DFT results

| Compound | Case | Theory | Remark | ⁶⁷Zn NQCC (C_Q) [MHz] |
|---|---|---|---|---|
| underdense amorphous InGaZnO₄ of density 4.75 g/cm³ | Zn atom (bonded to 4 O at 1.82 to 2.04 Å), non-defective cell, melt-quench realization 5 | HSE06 on r2SCAN geometries | such values missed their lab check; a learned potential made the glass | -30.9 |